Formula & Case & Theory & Remark & Ir 4f7/2 core-level binding energy relative to E$_{F}$ (calibrated against one experimental peak) [eV] & Ir 4f7/2 CLS relative to the substrate component [eV] & Initial-state term of ΔE$_{B}$(Ir 4f7/2) relative to the substrate line [eV] & Final-state term of ΔE$_{B}$(Ir 4f7/2) relative to the substrate peak [eV] \\
\hline
adsorbate-free Ir (111) facet & surface Ir atom (bonded to 9 Ir, and to Cl and Mo of the adsorbate; 0.1 Å above the adsorbate-free surface's top heavy atom) beside the adsorbed product of the step MoO2Cl2 → MoOCl2* + O*, adsorbed at a surface density of 0.98 × 10¹⁴ per cm² & r2SCAN ΔSCF on r2SCAN+rVV10 geometries & its lab check passed, but had no case like this; the product may have lower forms & 60.58 & -0.23 & -0.22 & -0.01 \\